At the HSE level, an InGa3P3Sb(11-20) slab (space group P3m1, no. 156) (6.0 Å film) (remark: doubtful: it includes the strain energy of another functional's geometry) shows a surface energy of 0.57 J/m².
At the LDA level, Cs2NaLaBr2Cl4 (space group I4/mmm, no. 139) shows an energy of formation of -2.26 eV per atom.
At the GGA-PBEsol level, BaSr2S3 (space group C2/c, no. 15) shows a bulk modulus of 50 GPa.
At the r²SCAN level, a (110) film of CaMgY2 (about 8 Å thick (on the ordered crystal's own axes), with Na for the outermost Ca) shows a calculated band gap of 0.00 eV.
At the GGA-PBEsol level, a ZnIr2Sn2(10-11) slab (space group P-3m1, no. 164) (12.4 Å film) shows a work function of 4.64 eV.
At the GGA-PBEsol level, PbCd3Se2S2 (space group Cm, no. 8) shows a calculated band gap of 1.30 eV.
At the HSE level, Sn substituting for Bi in AuBiOS (space group Cmme) (1 in 8) shows a substitution energy of 0.40 eV.
According to HLE17, In substituting for Cd (site 6 of 6) in CdS (space group Cm) (1 in 18) has a calculated widest gap near the Fermi level of 1.857 eV and a calculated gap between filled and empty levels of 0.000 eV. Experiment gives undoped CdS (P63mc) a band gap of 2.42 eV (bulk).
At the r²SCAN level, an InNiO3(001) slab (space group Pnma, no. 62) (10.2 Å film) shows a surface energy of 1.51 J/m².
According to optB88-vdW, Ta3CrSe8 (space group P-6m2, no. 187) (remark: not the ground state) has a density of states within about 0.4 eV of the Fermi level of 0.664 states/eV per atom, a spin polarisation near the Fermi level of 14.49 % and a largest spin moment on one atom of 2.398 μB.
According to r²SCAN, an antimony substitutional on arsenic (SbAs) (8-fold site) in RbZn4As3 (space group P4/mmm, no. 123) (1 in 12) has a lattice constant a of 4.169 Å, a lattice constant c of 10.47 Å, a mean distance from the doped site to its 8 nearest neighbours of 2.754 Å and a change in volume per atom of 1.607 %.
At the r²SCAN+SOC level, a neutral Bi-on-Ag antisite (site 5 of 7) in AuAg14Bi (space group Amm2) (32-atom cell, from the pure elements) (remark: doubtful: it includes the strain energy of another functional's geometry) shows a defect formation energy of 0.53 eV.
According to TPSSh, chalcopyrite CdGeP2 (space group I-42d, no. 122) has a median energy of the optical transitions of 4.478 eV.
According to vdW-DF-cx, HfNi6Ge6 (space group P6/mmm, no. 191) (remark: doubtful: it includes the strain energy of another functional's geometry) has an energy of formation of -0.35 eV per atom.
According to HSE, a neutral vacancy on the indium sublattice (VIn) (site 2 of 2) in YScInN3 (space group C2, no. 5) (48-atom cell) has a calculated widest gap near the Fermi level of 2.683 eV and a calculated gap between filled and empty levels of 0.000 eV.
According to optB88-vdW, a MoPt3Pd3(0001) slab (space group P6_3/m, no. 176) (4.5 Å film) has a work function of 5.48 eV.